{"compound": "Sr4N2Te", "space_group": "C2/m", "method": "r2SCAN with independent particles and r2SCAN's gap, where absorption reaches 1 per μm", "remark": "by direct transitions alone, 0.67 eV above the indirect gap", "photon energy at which absorption reaches 1 per μm [eV]": 1.05}
{"compound": "LiTiRhSn", "space_group": "F-43m, cubic", "method": "an independent-particle absorption spectrum (r2SCAN, shifted to HSE06's gap)", "remark": "by direct transitions alone, 0.46 eV above the indirect gap", "photon energy at which absorption reaches 1 per μm [eV]": 2.08}
{"compound": "B4P4N4Se3", "space_group": "C2/m", "method": "r2SCAN with independent particles and HSE06's gap, where absorption reaches 1 per μm", "remark": "by direct transitions alone, 0.27 eV above the indirect gap", "photon energy at which absorption reaches 1 per μm [eV]": 3.03}
{"compound": "LiBaYTe3", "space_group": "Cmcm", "system": "gap: HSE06, wavelength: 589, thickness: 500", "method": "r2SCAN with independent particles and HSE06's gap, where absorption reaches 1 per μm", "remark": "by direct transitions alone, 0.63 eV above the indirect gap", "photon energy at which absorption reaches 1 per μm [eV]": 2.23}
{"compound": "Hg8Sb3O4F15", "space_group": "P-1, triclinic", "method": "r2SCAN with independent particles and HSE06's gap, where absorption reaches 1 per μm", "remark": "0.47 eV above the gap", "photon energy at which absorption reaches 1 per μm [eV]": 3.00}
{"compound": "LiSrP", "space_group": "P4/nmm, tetragonal", "method": "r2SCAN+rVV10 with independent particles and HSE06's gap, where absorption reaches 1 per μm", "photon energy at which absorption reaches 1 per μm [eV]": 1.51}
{"compound": "Ba3Ga2N4", "space_group": "Pnna", "system": "gap: HSE06, wavelength: 589, thickness: 500", "method": "r2SCAN with independent particles and HSE06's gap, where absorption reaches 1 per μm", "remark": "by direct transitions alone, 0.28 eV above the indirect gap", "photon energy at which absorption reaches 1 per μm [eV]": 2.91}
{"compound": "KY(TeO3)2", "space_group": "Pnma, orthorhombic", "method": "r2SCAN with independent particles and HSE06's gap, where absorption reaches 1 per μm", "remark": "0.35 eV above the gap", "photon energy at which absorption reaches 1 per μm [eV]": 4.59}
{"compound": "BaSrNI", "space_group": "R-3m, rhombohedral", "method": "r2SCAN+rVV10 with independent particles and HSE06's gap, where absorption reaches 1 per μm", "remark": "0.57 eV above the gap", "photon energy at which absorption reaches 1 per μm [eV]": 2.53}
{"compound": "GeSb3Te5I", "space_group": "R3m", "method": "r2SCAN+D4 with independent particles and r2SCAN+D4's gap, where absorption reaches 1 per μm", "remark": "by direct transitions alone, 0.09 eV above the indirect gap", "photon energy at which absorption reaches 1 per μm [eV]": 0.69}
{"compound": "SrHg(SCN)4", "space_group": "I222", "system": "gap: HSE06, wavelength: 589, thickness: 500", "method": "r2SCAN with independent particles and HSE06's gap, where absorption reaches 1 per μm", "remark": "by direct transitions alone, 0.17 eV above the indirect gap", "photon energy at which absorption reaches 1 per μm [eV]": 3.33}
{"compound": "Zn2InGe2As5", "space_group": "C2221", "method": "r2SCAN+rVV10 with independent particles and HSE06's gap, where absorption reaches 1 per μm", "photon energy at which absorption reaches 1 per μm [eV]": 0.98}